{"formula": "InAl₂PAs₂", "sg": "Imm2, no. 44", "xc": "PBE", "volume per atom [A^3/atom]": 24.4}
{"formula": "ordered AlSe₀.₆₂₅S₀.₃₇₅", "sg": "P3m1, no. 156", "xc": "PET-OMat-S+D3(BJ) (machine-learned potential)", "enthalpy of formation [eV/atom]": -0.74}
{"formula": "ordered MgZr₀.₅Ti₀.₅O₃", "sg": "I4mm, no. 107", "case": "at 5 GPa", "xc": "PBE", "calculated band-gap energy [eV]": 2.87}
{"formula": "Al4As3P", "sg": "P-43m", "xc": "PBE", "volume per atom [A^3/atom]": 22.9}